When an ultrathin sheet of Sn2Ge2SSe3 in Pm, #6 (2-layer) is calculated with rev-vdW-DF2, the mean nearest-neighbour distance is 2.601 Å, the thickness between the outermost atoms is 19.63 Å and the mean layer spacing is 11.30 Å.
We ran GGA-PBE on the (001) surface of Zr3CN2 in I4/mmm (7.0 Å film) and found that its mean nearest-neighbour distance is 2.263 Å, its separation of the film's two opposite outermost atomic planes is 4.740 Å and its shortest nearest-neighbor distance is 2.207 Å.
We ran GGA-PBEsol on the (001) surface of ReSTe in F-43m (15.0 Å film) and found that its mean nearest-neighbour distance is 2.466 Å, its separation of the film's two opposite outermost atomic planes is 13.20 Å and its shortest nearest-neighbor distance is 2.273 Å.
We ran GGA-PBEsol on the (11-20) surface of ZrSiC2 in P3m1 (6.6 Å film) and found that its mean nearest-neighbour distance is 1.942 Å, its separation of the film's two opposite outermost atomic planes is 4.996 Å and its shortest nearest-neighbor distance is 1.777 Å.
When the (100) surface of Cd2SSe in P4/nmm (8.0 Å film) is calculated with r²SCAN, the mean nearest-neighbour distance is 2.575 Å, the separation of the film's two opposite outermost atomic planes is 9.568 Å and the shortest nearest-neighbor distance is 2.487 Å.
We ran GGA-PBEsol on the (10-11) surface of PtTe in R-3m (10.1 Å film) and found that its mean nearest-neighbour distance is 2.571 Å, its separation of the film's two opposite outermost atomic planes is 10.61 Å and its shortest nearest-neighbor distance is 2.561 Å.
We ran GGA-PBE on a film, in (001) orientation, of Cr (thickness of about 10 Å, with substitution of the outermost Cr by Co) and found that its mean nearest-neighbour distance is 2.419 Å, its thickness between the outermost atoms is 8.257 Å and its distance from a substituent to the closest unsubstituted atom of the slab is 2.385 Å.
When the (110) face of MnIrB4 in Pmm2, #25 (9.7 Å thick) is calculated with GGA-PBE (remark: doubtful), the mean nearest-neighbour distance is 1.859 Å, the separation of the film's two opposite outermost atomic planes is 7.986 Å and the shortest nearest-neighbor distance is 1.673 Å.
When a film, in (111) orientation, of Al (thickness of about 12 Å, with substitution of the outermost Al by Sb) is calculated with GGA-PBE, the mean nearest-neighbour distance is 2.858 Å, the thickness between the outermost atoms is 10.46 Å and the distance from a substituent to the closest unsubstituted atom of the slab is 3.293 Å.
We ran GGA-PBEsol on the (10-10) face of hcp Pd (11.8 Å thick) and found that its mean nearest-neighbour distance is 2.683 Å, its separation of the film's two opposite outermost atomic planes is 9.723 Å and its shortest nearest-neighbor distance is 2.674 Å.
When the (10-10) face of Zr2CN in P-3m1, #164 (11.2 Å thick) is calculated with GGA-PBE, the mean nearest-neighbour distance is 2.271 Å, the separation of the film's two opposite outermost atomic planes is 9.815 Å and the shortest nearest-neighbor distance is 2.206 Å.
When a film, in (110) orientation, of NiAl (thickness of about 12 Å, with substitution of the outermost Al by Sn) is calculated with GGA-PBEsol, the mean nearest-neighbour distance is 2.464 Å, the thickness between the outermost atoms is 11.05 Å and the distance from a substituent to the closest unsubstituted atom of the slab is 2.547 Å.
When the (11-20) face of L11 CoPt (6.7 Å thick) is calculated with GGA-PBEsol, the mean nearest-neighbour distance is 2.499 Å, the separation of the film's two opposite outermost atomic planes is 5.251 Å and the shortest nearest-neighbor distance is 2.391 Å.
When the (100) surface of Lu2Si3N4O3 in P-421m (3.8 Å film) is calculated with GGA-PBE, the mean nearest-neighbour distance is 1.775 Å, the separation of the film's two opposite outermost atomic planes is 2.273 Å and the shortest nearest-neighbor distance is 1.642 Å.
We ran GGA-PBEsol on the (010) face of InGaAlN3 in Cm, #8 (8.1 Å thick) and found that its mean nearest-neighbour distance is 1.904 Å, its separation of the film's two opposite outermost atomic planes is 6.691 Å and its shortest nearest-neighbor distance is 1.794 Å.
When the (001) face of NiAsSe in P2_13, #198 (8.8 Å thick) is calculated with GGA-PBE, the mean nearest-neighbour distance is 2.378 Å, the separation of the film's two opposite outermost atomic planes is 7.276 Å and the shortest nearest-neighbor distance is 2.334 Å.